Task: estimate the rev-vdW-DF2 result for HgPb7I16 (space group C2/m, #12).
Answer: net moment 0.00 μB/atom

Task: estimate the r²SCAN+rVV10 result for Cu2WTe4 (space group I-42m).
Answer: net moment 0.00 μB/atom

Task: estimate the r²SCAN+rVV10 result for Ag3Cs2TeBr3 (space group P21, #4).
Answer: net moment 0.00 μB/atom

Q: What does DFT (r2SCAN) give for K2NiF4-type dibarium stannate?
A: The net moment is 0.00 μB/atom.

Task: estimate the DFT (r2SCAN) result for α-BIBO (space group C2, #5).
Answer: net moment 0.00 μB/atom

Q: What does HSE06+D3 give for Ga2BeSe4 (space group I-4, #82)?
A: The net moment is 0.00 μB/atom.

Task: estimate the DFT (r2SCAN) result for BaMgBiF (space group P4/nmm).
Answer: net moment 0.00 μB/atom

Q: What does r²SCAN+rVV10 give for ThIrTe (space group P4/nmm)?
A: The net moment is 0.00 μB/atom.